Calculated properties

Calculations on the etch step *Ru + *Br → RuBr(g) (the Ru is an adatom, and takes Br from the terrace) on Ru(10-10) with 1.1 Br per nm² on its terrace (0.92 nm² cell) with r²SCAN+rVV10 (remark: another form of the site takes a further ligand with no barrier; r2SCAN+rVV10's magnetism here may be an artefact; the open-shell product is less sure) yield a ZPE correction to ΔEr to the separated products of -0.04 eV.
With HSE06 on r²SCAN geometries, we obtain for an O atom (bonded to 2 In and 1 Ga; 3.99 Å from the defect) at interstitial H (charge +1; as a hydroxyl; nearest metals In at 2.5 Å, Ga at 2.5 Å, Ga at 2.7 Å, Ga at 3.1 Å and Ga at 3.1 Å) in amorphous In-Ga oxide (In:Ga = 1:1) (remark: such values missed their lab check; a learned potential made the glass; includes a lasting rearrangement of the glass) a ¹⁷O quadrupolar coupling constant C_Q of 6.00 MHz.
Calculations on the B_Ga–As_N center in GaN (charge +1, spin 1/2, about Cs symmetry, nucleus: Ga with 4 N at 1.95 to 2.10 Å, 3.12 Å from the atom with the most spin) with r²SCAN on HSE06 geometries yield a CQ(⁶⁹Ga) of 20.4 MHz and a net spin within the atom's Voronoi cell of 0.000 electrons.
With r²SCAN, we obtain for Co substitution for Al at the Al-terminated θ-CuAl2(001) ∥ N-terminated WC-type TaN(0001) CSL interface (substitutional on Al (2.9 Å from the interface plane, one solute per 1.08 nm²), 3:15 commensurate cells, misorientation 15°, TaN strains 0.1% and -3.7%) (remark: not checked against measurements; an idealized interface, with no sites tried inside the TaN) an E_seg relative to a substitutional site in bulk CuAl2 (negative if bound) of -1.09 eV.
With PBEsol, we obtain for the V_Al–O_i center in Al8Mo3 (space group C2/m) (V_Al(4i) whose nearest neighbor is Mo at 2.55 Å, β = 101°) (remark: not checked against measurements) an E_f − E_f,min for O sites, Al-rich limit bounded by zero native defect formation energy of 3.29 eV, an E_f − E_f,min for O sites, Mo-rich limit bounded by zero native defect formation energy of 1.04 eV and a defect formation energy relative to the lowest-energy O site, with chemical potentials halfway between their extremes of 1.62 eV.
With r²SCAN+rVV10//rev-vdW-DF2, we obtain for H2O2* → OOH* + H* on Mo(110) precovered with 8.9 Cl/nm² (slab cell with a surface area of 1.12 nm²) (remark: the same calculation in rev-vdW-DF2 missed its lab check on clean surfaces' barriers; an adsorbed state may be short-lived; only a state on top of the layer, and a chemisorbed one may have been missed; only an estimate, as no saddle converged; a reactant or product has no intact minimum) a barrier height from the adsorbed reactant to the transition state of 0.93 eV.
With r²SCAN molecular dynamics, we obtain for one impact of a neutral 25 eV He atom on bare W(100) surface (incidence: normal, impact parameters: 1.45 Å and 1.70 Å (two first-layer W atoms), slab temperature: 0 K, depth origin: topmost host atom, positive downward) (remark: one trajectory, not a mean) a slab kinetic energy at 13.1 fs of 0.38 eV, a slab kinetic energy at 31.6 fs of 4.63 eV, a slab kinetic energy at 49.7 fs of 3.72 eV, a slab kinetic energy at 67.6 fs of 3.73 eV, a slab kinetic energy at 82.5 fs of 3.10 eV and a slab kinetic energy at 126.7 fs of 4.64 eV.
Calculations on the reaction O-H* + BH3 → O-BH2* + H2 (first ligand exchange) on α-cristobalite SiO2(101) slab with 4.9 single Si–OH groups per square nanometer of surface (A_cell = 1.63 nm²) with HSE06-D3(BJ)//r²SCAN+rVV10 with a ωB97M-V cluster correction (remark: r2SCAN+rVV10 missed its lab check on barriers) yield a reaction barrier with respect to the adsorbed initial state of 1.05 eV, an E(TS) − E(separated reactants) of 0.18 eV and a transition-state energy relative to the adsorbed products of 1.59 eV.
Calculations on the aqueous cleavage of the Sn-O bond of Sn(OH)-OSnOH (a cluster model of SnO) by HF2⁻ (3 further explicit waters, etchant at 1 mol/L, a path on which the metal first binds the new group) with r²SCAN-D4/SMD//B3LYP-D4 (remark: this method missed its lab check; no saddle was found, so a constrained structure stands in for it; includes the metal's uptake of water; the metal may hold too few waters; forms with a further bridge, which can be much lower, were left out) yield a Gibbs energy ΔG of the Sn–O bond-breaking transition state TS3 at 25 °C referenced to infinitely separated reactants of -95.5 kJ/mol.
Calculations on an ordered monolayer of the thiol C11H22S (R-SH → RS* + ½ H2, R = undec-10-enyl) on pristine Al(111) with rev-vdW-DF2 (remark: this kind of calculation missed its lab check) yield a grafting density σ with minimum energy per molecule (σ = 3.63, 4.15 or 4.84) of 3.63 molecules/nm².
With ωB97M-V//ωB97X-D3(BJ) (ωB97X-V for some structures), we obtain for an intermediate of the gas-phase ligand exchange WHCl4 + BH3 → WH2Cl3 + BH2Cl (doublet, with both the old and the new bonds, off the path) (remark: not checked against measurements; strong spin-orbit coupling is left out) a ΔH(298 K) relative to separated reactants of -85.2 kJ/mol.
With transition-state theory with Eckart tunneling on CCSD(T)//ωB97X-D3(BJ), we obtain for the gas-phase proton-transfer reaction SiH2I2 + H2O2 → SiH2IOOH + HI (remark: the same calculation in ωB97M-V missed its lab check on rates; part of the path wasn't followed, so the barrier may be higher; its basis overbinds saddles with such heavy atoms, so the barrier is probably too low) a log₁₀ of the second-order rate constant (cm³ molecule⁻¹ s⁻¹) in the infinite-pressure limit at 100 °C of -22.9, a log₁₀ of the second-order rate constant (cm³ molecule⁻¹ s⁻¹) in the infinite-pressure limit at 200 °C of -21.0, a log₁₀ of the second-order rate constant (cm³ molecule⁻¹ s⁻¹) in the infinite-pressure limit at 300 °C of -19.8 and a log₁₀ of the second-order rate constant (cm³ molecule⁻¹ s⁻¹) in the infinite-pressure limit at 400 °C of -18.9.
With r²SCAN on HSE06 geometries, we obtain for the Si_Hf–Si_Hf center in hafnon (HfSiO4) (charge +2, spin 1, about C1 symmetry, nucleus: Si with 4 O at 1.60 to 1.68 Å, part of the defect, 3.99 Å from the atom with the most spin) a net spin within the atom's Voronoi cell of 0.000 electrons.
With DD-PBE0 on HSE06 geometries, we obtain for the La_Zr–C_O center in ordered Hf0.5Zr0.5O2 (space group Pc) (polar orthorhombic phase, Hf and Zr in alternate (001) planes, charge 0, spin 1/2, on the O site with 1 Hf and 2 Zr at a mean 2.11 Å, about C1 symmetry, nucleus: O with 2 Zr at 2.00 to 2.20 Å and 1 Hf at 2.10 Å, 2.85 Å from the atom with the most spin) a Fermi contact hyperfine coupling a_iso of ¹⁷O of -9.33 MHz, an axial component of the ¹⁷O hyperfine tensor, (A∥ − A_iso)/2 of -3.36 MHz, an e²qQ/h for ¹⁷O of 0.96 MHz and a net spin within the atom's Voronoi cell of 0.026 electrons.
With HSE06, we obtain for an N vacancy near the Si3N4/polar-Al0.25Ga0.75N interfaces (5.0 Å into amorphous Si3N4 from interface 1 (metal-polar Al0.25Ga0.75N(0001)/Si3N4), site bonded to 3 Si) (remark: one site in one model; the carrier is trapped on other atoms nearby; this method missed its lab check) a Fermi-contact term A_iso for N-14, atom of highest spin density, q = +2 of 24.8 MHz.
Calculations on cleavage on the (100) plane of CaF2 (space group Fm-3m) (fluorite-type structure, a cut that shares one atomic plane's atoms between the two sides, with F outermost on both sides) with r²SCAN (remark: this cut was chosen for its relaxed work, and a flat one may break fewer bonds) yield a broken-bond density of 67.7 per nm².